Computed values

| Formula | Symmetry | Functional | Formation energy [eV per atom] |
|---|---|---|---|
| TlMo3S3 | P63/m | r²SCAN+rVV10 | -0.7 |
| BaCuP | P63/mmc, #194 | DFT (r2SCAN) | -0.9 |
| KSnAs | P63mc | r²SCAN+rVV10 | -0.5 |
| GaInO3 | R3c, #161 | hybrid DFT (HSE06) | -1.7 |
| Bi2CsHg2 | I4/mmm, #139 | DFT (r2SCAN) | -0.2 |
| LiSbSe2 | Cm | DFT (r2SCAN) | -0.7 |
| Fe3Rh2Ga | P-3m1 | r²SCAN+rVV10 | -0.3 |
| MgSn3SbTe3 | Pm-3m | DFT (r2SCAN) | -0.3 |